Calculated properties

r²SCAN on HSE06 geometries run on HfZrO₄ (Pc, no. 7), Ta_Hf–Ga_Hf center, polar orthorhombic phase, Hf and Zr in alternate (001) planes, charge +1, spin 1/2, about C1 symmetry, nucleus: O with 1 Ga at 2.02 Å, 1 Zr at 2.35 Å and 1 Hf at 2.37 Å, with the most spin (remark: a lower, rearranged state exists; in a test radical the isotropic part was over 25% off the all-electron value) finished: isotropic ¹⁷O HFCC = -89.4 MHz, axial component of the ¹⁷O hyperfine tensor, (A∥ − A_iso)/2 = -109 MHz
LAK on r²SCAN geometries run on heavily thallium-doped AlN (P63mc, 2.78% of the aluminum replaced, 1.3×10²¹ dopant atoms/cm³), periodic dopants in charge state q = 0, undoped lattice parameters from r2SCAN, w/o SOC (remark: not checked against measurements) finished: theoretical undoped band-gap energy Eg0 = 5.365 eV, theoretical gap between occupied and unoccupied bands of the doped supercell at the sampled k-points = 4.383 eV
r²SCAN on HSE06 geometries run on MgO (Fm-3m), Ti on Mg's site, charge 0, spin 1, about C2h symmetry, nucleus: Ti with 6 O at 2.14 to 2.19 Å, part of the defect and with the most spin (remark: transition-metal guests' couplings missed their lab check; much of the isotropic part may be the PAW potential's error; the orbital term is left out, and may be large; in a test radical the isotropic part was over 25% off the all-electron value) finished: isotropic hyperfine parameter a for ⁴⁷Ti = 22.7 MHz
r²SCAN ΔSCF on HSE06 geometries run on SiO₂-covered Si(001) (model #3), Si atom (bonded to 3 O at 1.61 to 1.62 Å and 1 Cl at 2.03 Å; bonded to the added Cl; 3.7 Å into the amorphous SiO2 from the interface) at an O dangling bond (backed by one Si) with Cl in place of the O (charge 0; 5.5 Å into the amorphous SiO2 from the interface) in a stack (remark: atoms' shifts narrowly missed their lab check; one small model of the interface; the frozen core made Si's shifts 12% too large in test molecules) finished: Si 2p BE shift vs. the same atom without the defect = 0.43 eV
RPBE run on diffusion of the pair of substitutional Sb and a vacancy on Si sites along the (101) twin boundary in MnP-type NiSi (remark: not checked against measurements) finished: activation energy for migration along [010] = 1.26 eV, activation energy for migration along [1̄01] = 1.35 eV, lowest-direction migration energy relative to bulk = -0.11 eV, migration barrier in the easiest direction minus the bulk's, plus the segregation energy = -0.47 eV
r²SCAN ΔSCF on HSE06 geometries run on Si(001)–HfO₂ interface, Hf atom (bonded to 5 O at 1.96 to 2.17 Å and 1 Si at 3.08 Å; 1.9 Å from the defect's centre; 2.1 Å into the amorphous HfO2 from the interface) at an O vacancy (charge 0; 1.0 Å into the amorphous HfO2 from the interface) in a stack (remark: atoms' shifts narrowly missed their lab check; one small model of the interface; a final state kept from drawing electrons into an empty level; the frozen core made Hf's shifts 21% too large in test molecules) finished: core-level shift (CLS) of Hf 4f from its mean binding energy inside the pristine (defect-free) amorphous HfO₂ = -0.08 eV
ωB97X-D3(BJ) run on the reactant complex of the gas-phase abstraction Rh(EtCp)(cod) + CH3 → Rh(cyclo[C(CHCH3)CHCHCHCH])(cod) + CH4, doublet; cod: 1,5-cyclooctadiene finished: molar entropy at 298 K and 1 bar referenced to the isolated reactants = -98.7 J/(mol K), sum of Hirshfeld charges on the atoms of the first reactant = -0.02 e, Nα − Nβ on the first reactant fragment = 0.03
DD-PBE0 on HSE06 geometries run on alpha-Al₂O₃ (R3̄c, no. 167), Ga_Al–C_Al center, charge 0, spin 1/2, about C1 symmetry, nucleus: Al with 6 O at 1.75 to 2.17 Å, 3.15 Å from the atom with the most spin, mean of 2 alike (remark: this charge is never the stable one; the isotropic part lacks core polarization) finished: isotropic hyperfine parameter a for ²⁷Al = 13.1 MHz, ²⁷Al anisotropic hyperfine constant b (A∥ = a + 2b) = 1.35 MHz